Simulation summary

Within r2SCAN+rVV10//rev-vdW-DF2, the reaction Rh(CH2CHCH2)3(g) + 3/2 H2(g) → Rh(s) + 3 CH3CHCH2(g) (remark: this method missed its lab check, putting depositions too far uphill) is found to have an electronic energy change of the reaction, ΔE of -1.99 eV, a ΔG_rxn (200 °C, each gas at 1 bar) of -2.63 eV, a ΔG_rxn (300 °C, each gas at 1 bar) of -2.81 eV and a ΔG_rxn (400 °C, each gas at 1 bar) of -2.98 eV.
the reaction MoH2(EtCp)2(g) + 4 chd(g) → Mo(s) + 4 C6H6(g) + 7 C2H4(g) (chd: 1,3-cyclohexadiene) was studied in rev-vdW-DF2 (remark: this method missed its lab check, putting depositions too far uphill), where its electronic energy change of the reaction, ΔE equals 1.76 eV, its ΔG_rxn (200 °C, each gas at 1 bar) equals -3.15 eV, its ΔG_rxn (300 °C, each gas at 1 bar) equals -4.10 eV and its ΔG_rxn (400 °C, each gas at 1 bar) equals -5.04 eV.